formula & space group & case & functional & remark & ΔH$_{f}$ [eV/atom] & measured \\
\hline
N$_{2}$NbTi & #187 & - & GGA-PBEsol & - & -1.50 & - \\
Cl$_{6}$CsKSn & #216 & - & r²SCAN & doubtful: it includes the strain energy of another functional's geometry & -1.75 & - \\
MoS$_{3}$TeW & - & nanosheet & rSCAN & doubtful: it includes the strain energy of another functional's geometry & -0.69 & - \\
Co3Pt2Cu3 & P4mm & - & GGA-PBEsol & - & -0.04 & - \\
Au$_{2}$P$_{3}$ & #12 & - & LDA & doubtful: it includes the strain energy of another functional's geometry & -0.11 & formation enthalpy = -23.3 kcal/mol (298 K) \\
CuO$_{2}$Sn & #99 & - & PBE+D3 & doubtful: it includes the strain energy of another functional's geometry & -0.85 & - \\
GaInN$_{5}$Sc$_{3}$ & #160 & - & r²SCAN & - & -1.30 & - \\
S$_{3}$Se$_{4}$TeZr$_{4}$ & - & nanosheet & GGA-PBEsol & - & -1.36 & - \\
PdPtSi$_{2}$ & #26 & - & PET-OMat-S (machine-learned potential) & - & -0.60 & - \\
HfTa2C3 & I4/mmm & - & MACE-MPA-0 (machine-learned potential) & - & -0.81 & - \\
Ba2SnTiO6 & P4mm & - & RPBE & doubtful: it includes the strain energy of another functional's geometry & -2.43 & - \\
Al$_{5}$As$_{2}$P$_{3}$ & #160 & - & MACE-MPA-0 (machine-learned potential) & - & -0.57 & - \\
N$_{3}$NbTa$_{2}$ & #155 & - & GGA-PBEsol & doubtful: it includes the strain energy of another functional's geometry & -1.38 & - \\
Ge$_{2}$N$_{4}$Si & #11 & - & SevenNet-0 (machine-learned potential) & - & -0.45 & - \\
MoWTe4 & C2/m & - & PET-OMAD-S (machine-learned potential) & doubtful: it includes the strain energy of another functional's geometry & -0.13 & - \\
FeNi3O4 & Pm-3m & - & GGA-PBE & not the ground state & -0.61 & - \\
LiNaSe & #216 & - & GGA-PBEsol & doubtful: it includes the strain energy of another functional's geometry & -1.09 & - \\
NbPdS$_{6}$Ta & #8 & - & PBE+D3(BJ) & - & -0.94 & - \\
Al$_{3}$Lu & #194 & - & r²SCAN & - & -0.43 & - \\
NiPd$_{2}$Si$_{8}$Ti$_{5}$ & #6 & - & GGA-PBEsol & - & -0.63 & - \\
Cd$_{3}$S$_{2}$Se & #44 & - & PET-OMAD-S (machine-learned potential) & - & -0.61 & - \\
AlAsInP & #25 & - & PET-OMat-S (machine-learned potential) & - & -0.38 & - \\
AlInO$_{3}$ & #8 & - & SevenNet-l3i5 (machine-learned potential) & - & -2.16 & - \\
Co$_{8}$TaTi$_{2}$W & #156 & - & vdW-DF-C09 & doubtful: it includes the strain energy of another functional's geometry & -0.24 & - \\